Computed values

Task: estimate the transition-state theory on ωB97M-V//r2SCAN+rVV10 result for the reaction [C2H3O2]* + Ru(chd)(CO)3 → [C2H3O2]Ru(chd)(CO)2* + CO (Ru(chd)(CO)3 = tricarbonyl(1,3-cyclohexadiene)ruthenium) at a full inhibitor layer of acetic acid (bound by AcOH + OH* → C2H3O2* + H2O; 3.4 per nm²), less one molecule per cell, on amorphous SiO2 with 4.1 OH per nm² (1.45 nm² cell, gas at 10 Pa) (remark: not checked against measurements; from a constrained structure, not a true saddle; one patch of a glass that a learned potential made; the slab has a lower form; with estimated vibrations).
Answer: log10 of the rate constant of the reaction from the adsorbed state in s⁻¹ (250 °C) -1.9

Q: What does transition-state theory on optB88-vdW//r2SCAN+rVV10 give for the reaction Ru(dmbd)(CO)3 → Ru(dmbd)(CO)2* + CO (Ru(dmbd)(CO)3 = tricarbonyl(2,3-dimethylbutadiene)ruthenium) at a full inhibitor layer of acetic acid (bound by AcOH + NH2* → C2H3O2* + NH3; 4.3 per nm²) on a-Si$_3$N$_4$ slab terminated by NH$_2$ (4.3 nm⁻²) and NH (4.3 nm⁻²) (1.16 nm² cell, gas at 10 Pa) (remark: not checked against measurements; a spectator ligand has slipped on or left its metal; its edge-sharing tetrahedra may be unusually reactive; one patch of a glass that a learned potential made; the slab has a lower form; with estimated vibrations)?
A: The log10 of the rate constant of the reaction from the adsorbed state in s⁻¹ (250 °C) is -10.8.